DFT results

rev-vdW-DF2 run on CH2CHCH2 surface species on a CoSi2(111) slab with silicon termination finished: smallest bond length between C of the adsorbate and Co of the surface = 2.11 angstrom, smallest bond length between C of the adsorbate and Si of the surface = 1.91 angstrom, carbon–hydrogen bond length in the adsorbate = 1.10 angstrom, maximum C–C bond distance in the adsorbate = 1.50 angstrom
rev-vdW-DF2 run on CHCOH/Co(0001) finished: smallest bond length between C of the adsorbate and Co of the surface = 1.99 angstrom, carbon–hydrogen bond length in the adsorbate = 1.10 angstrom, d(C–C) in the adsorbate = 1.41 angstrom, carbon–oxygen bond length in the adsorbate = 1.37 angstrom, oxygen–hydrogen bond length in the adsorbate = 0.98 angstrom